crystal & symmetry & theory & cell volume per atom [A^3/atom] \\
\hline
Fe$_2$Ni & No. 71 & PET-OMat-S (machine-learned potential) & 12 \\